crystal; symmetry; system; method; remark; surface energy [J/m2]
Pb2SSe; P4/nmm; (100) slab, 4.2 Å slab; LDA; doubtful: it includes the strain energy of another functional's geometry; 0.32
monoclinic AlNbO4; -; (001) slab, 12.3 Å slab; GGA-PBEsol; -; 0.84
FeNiB2; Pmn21; (010) slab, 15.3 Å slab; LDA; doubtful: it includes the strain energy of another functional's geometry; 3.00
Mg3Cd3S3Te2Se; P31m; (10-10) slab, 6.5 Å slab; SevenNet-l3i5 (machine-learned potential); -; 0.30
TaWN2; P3m1; (11-20) slab, 7.6 Å slab; LDA; doubtful: it includes the strain energy of another functional's geometry; 1.83
TiNiSi4; R-3m; (11-20) surface, 7.3 Å film; GGA-PBEsol; -; 1.64
MgPb; P4/mmm; (110) surface, 7.8 Å film; GGA-PBEsol; doubtful: it includes the strain energy of another functional's geometry; 0.53
HfSiO4; P63mc; (10-10) slab, 5.1 Å slab; GGA-PBE; -; 0.41
W2MoSi6; C2/m; (100) slab, 15.7 Å slab; CHGNet 0.3.0 (machine-learned potential); -; 0.62
PdP2; C2/c; (001) surface, 7.5 Å film; GGA-PBE; doubtful: it includes the strain energy of another functional's geometry; 1.41
InGaN2; R-3m; (11-20) surface, 6.3 Å film; r²SCAN; -; 1.52
Ga3Al2P4As; Cm; (010) slab, 3.9 Å slab; r²SCAN; doubtful: it includes the strain energy of another functional's geometry; 0.72
Cd2SSe; P3m1; (11-20) slab, 8.4 Å slab; LDA; doubtful: it includes the strain energy of another functional's geometry; 0.42
W2AlSi3; P4mm; (110) slab, 4.6 Å slab; PET-OMAD-S (machine-learned potential); -; 2.25
HfMo; Cmmm; (010) slab, 7.4 Å slab; GGA-PBE; -; 1.67
TaMoN; P4/nmm; (100) slab, 4.6 Å slab; PET-MAD-S 1.6 (machine-learned potential); -; 3.41
Ge2Sb2Te5; Cm; (010) slab, 12.2 Å slab; LDA; doubtful: it includes the strain energy of another functional's geometry; 0.26
TaNbP2; Pc; (010) surface, 9.4 Å film; GGA-PBEsol; -; 2.63
TlBiCl4; Cmmm; (010) surface, 15.2 Å film; LDA; doubtful: it includes the strain energy of another functional's geometry; 0.10
VFe2Co; P4/mmm; (110) slab, 8.1 Å slab; GGA-PBEsol; doubtful; 2.68
NbSiAs; P4/nmm; (100) slab, 10.4 Å slab; PET-MAD-S 1.6 (machine-learned potential); -; 2.00
SnGe2Se3; Cm; (010) slab, 8.0 Å slab; PET-OMat-S (machine-learned potential); -; 0.18
zinc-blende ZnS; -; (110) slab, 7.7 Å slab; PET-OMAD-S (machine-learned potential); -; 0.50
Ni2GeSi; P21; (100) slab, 4.6 Å slab; LDA; doubtful: it includes the strain energy of another functional's geometry; 1.15